| compound | symmetry | method | result |
|---|---|---|---|
| C17H11NO | P-1 | r²SCAN+rVV10 shifted to the HSE06 gap | RI at 589 nm (vibration direction 26° from a) 1.54; refractive index at 589 nm at 10° to the c axis 2.17; n(589 nm) at 41° from the b axis 2.45 |
| Ca4DyO10B3 | Cm | r²SCAN shifted to the HSE06 gap | refractive index at 589 nm at 19° to the c axis 1.71; real part of the refractive index for E ∥ b at 589 nm 1.73; RI at 589 nm (vibration direction 30° from a) 1.74 |
| C4H4N6O2 | P2_1/c | r²SCAN+rVV10 shifted to the HSE06 gap | refractive index at 589 nm at 15° to the c axis 1.62; RI at 589 nm (vibration direction 15° from a) 1.97; real part of the refractive index for E ∥ b at 589 nm 2.04 |
| TbWO4Br | P-1 | r²SCAN shifted to the HSE06 gap | n(589 nm) at 11° from the b axis 1.93; RI at 589 nm (vibration direction 15° from a) 2.01; refractive index at 589 nm normal to the ab plane 2.05 |
| ErHo2Rb3O6 | C2/m | r²SCAN shifted to the HSE06 gap | refractive index at 589 nm normal to the ab plane 1.81; RI at 589 nm (along a) 1.87; real part of the refractive index for E ∥ b at 589 nm 1.87 |
| RhNiRb2F6 | I4/mmm | r²SCAN+U shifted to the HSE06 gap | refractive index at 589 nm (E ⊥ c) 1.69; index of refraction along c at a wavelength of 589 nm 1.64 |
| LiCaBiCl6 | P-31c | r²SCAN+rVV10 shifted to the HSE06 gap | refractive index at 589 nm (E ⊥ c) 1.98; index of refraction along c at a wavelength of 589 nm 1.94 |
| ZrAg2Sr2S5 | C2/m | r²SCAN shifted to the HSE06 gap | RI at 589 nm (along a) 2.70; real part of the refractive index for E ∥ b at 589 nm 2.86; refractive index at 589 nm normal to the ab plane 3.11 |